DFT results

formula	system	functional	remark	result
HCO* → CO* + H* on the N-terminated ε-TaN(10-11) surface	-	optB88-vdW//rev-vdW-DF2	not checked against measurements	ΔE_rxn (species adsorbed separately) 0.45 eV
otherwise uncovered silicon (001) surface with 2×1 periodicity	reaction Ge2H5* → GeH2* + GeH3* (decomposition of an adsorbed fragment; the group's GeH3 moves to a surface Si atom that is bonded to its site, and its Ge atom bonds to a surface Si atom that is bonded to its site) at neighbouring atoms of two dimers in one row (Si-Ge2H5 and Si-H), surface cell area 2.36 nm²	RPBE//r²SCAN+rVV10	not checked against measurements	ΔE_rxn, product at the best site found -0.89 eV
the reaction SiHOCH(CH3)2* → CH3CH(CH3)O* + SiH* on Si-terminated C49-TiSi2(021) (axes a < c < b)	-	r²SCAN+rVV10//rev-vdW-DF2	not checked against measurements; the surface itself rearranges	ΔE_rxn (species adsorbed separately) -0.98 eV
the reaction Zn(C2H5)* → Zn* + C2H5* on Mo(110)	-	optB88-vdW//rev-vdW-DF2	this method puts whole depositions too far uphill	ΔE_rxn (species adsorbed separately) -0.66 eV
amorphous SiO2 surface with an OH density of 4.1 nm⁻²	reaction O-H* + CoCp2 → O-Co(C5H5)* + CpH (CoCp2 = bis(cyclopentadienyl)cobalt) at a full inhibitor layer of acetic acid (bound by AcOH + OH* → C2H3O2* + H2O; 3.4 per nm²), 1.45 nm² surface unit cell	HSE06-D3(BJ)//r²SCAN+rVV10	not checked against measurements; one patch of a glass that a learned potential made; the slab has a lower form	reaction energy to the adsorbed products, relative to the separated reactants 0.79 eV; reaction energy from the separated reactants to the separated products 0.83 eV
surface step CH3CC* + O* → CH2CC* + OH* on the (0001) face of ruthenium	-	RPBE//rev-vdW-DF2	not checked against measurements	ΔE_rxn (species adsorbed separately) 1.00 eV
a-SiO2 with OH:Si = 1:6 (Si36O75H6 cell)	reaction Si-OH + NH3 → Si-NH2 + H2O of one molecule with one Si-OH bond, single typical site, bond length 1.61 Å, target Si coordination: 4 O, leaving O coordination: 1 H and 1 Si, angle to the bond at O: 125°	PBE0-D3(BJ) on r²SCAN+rVV10 geometries	the same calculation in r2SCAN+rVV10 missed its lab check on reaction energies; the glass is a bond-switching model	energy of reaction (referenced to the free gas and pristine glass, with the byproduct desorbed to the gas phase, negative when favorable) 0.44 eV
decomposition of chemisorbed or physisorbed Ti(NH3)F3 to surface-bound Ti(NH3)F2 and F on N/Ti-terminated TiN(100)	-	optB88-vdW//rev-vdW-DF2	this method puts whole depositions too far uphill	ΔE_rxn (species adsorbed separately) 0.68 eV
amorphous Al2O3 surface with an OH density of 7.2 nm⁻²	reaction O-H* + HfCl4 → O-HfCl3* + HCl at a full inhibitor layer of bis(dimethylamino)dimethylsilane (bound by SiMe2(NMe2)2 + H* → SiC4H12N* + C2H7N; 1.8 per nm²), 1.11 nm² surface unit cell	rev-vdW-DF2//r²SCAN+rVV10	not checked against measurements; one patch of a glass that a learned potential made; the separated products may be too high; the slab has a lower form	reaction energy from the separated reactants to the separated products 0.10 eV
β-Si3N4(0001) with 6.0 OH and 6.0 NH per nm²	reaction OH* + aniline → NHPh* + H2O, 1.50 nm² cell	ωB97M-V//r²SCAN+rVV10 with a CCSD(T) cluster correction	not checked against measurements; the slab has a lower form	reaction energy to the adsorbed products, relative to the separated reactants 0.17 eV; reaction energy from the separated reactants to the separated products 0.64 eV; desorption energy of the gaseous by-product 0.47 eV
Cu (111), bare	reaction HfCp2Cl2 → Hf(C5H5)2Cl* + Cl* (HfCp2Cl2 = dichlorobis(cyclopentadienyl)hafnium) at a full inhibitor layer of butanethiol (bound by BuSH → C4H9S* + ½ H2; 6.1 per nm²), less one molecule per cell,, 1.48 nm² surface unit cell	r²SCAN+rVV10	not checked against measurements; a product has no bond to the surface, and might desorb; a surface atom is drawn up, over an unknown barrier; the inhibitors move aside, over an unknown barrier	reaction energy to the adsorbed products, relative to the separated reactants 1.10 eV
hfac* + H2O* → Hhfac* + OH* on Rh(111)	Hhfac: hexafluoroacetylacetone (enol), hfac: hexafluoroacetylacetonate	r²SCAN+rVV10//rev-vdW-DF2	not checked against measurements; the slab's lower magnetic state isn't used	ΔE_rxn (species adsorbed separately) -0.04 eV